Simulation summary

Compound; Space group; Functional; Result
LiPbVCl6; No. 149; r2SCAN+U; "ab-plane hole mass 6.5 m₀; m*h,∥c 14 m₀"
Li3ReH8; No. 8; DFT (r2SCAN); "hole mass 11° off the a-axis 2.0 m₀; effective mass of holes in the b direction 4.4 m₀; effective hole mass along a direction tilted 11° from the normal to the a–b plane 14 m₀"
CuScSnTe2Se; No. 63; DFT (r2SCAN); "m*h,∥c 0.42 m₀; effective mass of holes in the b direction 0.58 m₀; hole effective mass along the a axis 0.73 m₀"
C9H19O4PSi; No. 4; r2SCAN+rVV10; "hole mass mh at 6 degrees from [101] 8.7 m₀; effective mass of holes in the b direction 14 m₀; hole mass mh at 2 degrees from [10−1] 21 m₀"
FrK2PtO2; No. 58; DFT (r2SCAN); "hole effective mass along the a axis 9.9 m₀; effective mass of holes in the b direction 14 m₀; m*h,∥c 16 m₀"
KNpPuCl6; No. 163; r2SCAN+rVV10; ab-plane hole mass 35 m₀
Rb3Bi2ScS6; No. 12; r2SCAN+rVV10; "effective mass of holes in the b direction 0.55 m₀; hole effective mass along the a axis 0.60 m₀; out-of-plane hole effective mass (⊥ ab) 14 m₀"
LiCuGa2Te4; No. 82; r2SCAN+rVV10; "ab-plane hole mass 0.58 m₀; m*h,∥c 0.54 m₀"